Simulation summary

We ran r²SCAN+rVV10 on FeBrF [Cmmm] and found that its computed band-gap energy is 0.65 eV.
When KCuPdSe5 [P21/m] is calculated with DD-r²SCANH with spin-orbit coupling, the computed band-gap energy is 1.76 eV.
We ran HSE06 on CsCd3ScS5 [R3m] and found that its computed band-gap energy is 2.68 eV.
We ran HSE06 on Cs2HgZnF6 [Fm-3m] and found that its computed band-gap energy is 3.78 eV.
We ran HSE06 on CaSeO3 [P41] and found that its computed band-gap energy is 5.45 eV.
We ran HSE06 on tetragonal Y2BeB2O7 [P-421m, no. 113] and found that its computed band-gap energy is 7.10 eV.
When trigonal BiThTe2 (bismuth thorium telluride) [P-3m1, no. 164] is calculated with HSE06, the computed band-gap energy is 0.00 eV.
We ran r²SCAN+D4 on triclinic P2O2NH7 [P1, no. 1] and found that its computed band-gap energy is 4.06 eV.
When rhombohedral GdOCl [R-3m, no. 166] is calculated with r²SCAN+rVV10, the computed band-gap energy is 4.41 eV.
We ran HSE06 on cubic Ba2PdWO6 (barium palladium tungsten oxide) [Fm-3m, no. 225] and found that its computed band-gap energy is 3.30 eV.
When BaLaCoMnO6 [P-1] is calculated with r²SCAN+U, the computed band-gap energy is 1.48 eV.
When tetragonal Pa2GeAs2 [P4/nmm, no. 129] is calculated with PBEsol, the computed band-gap energy is 0.00 eV.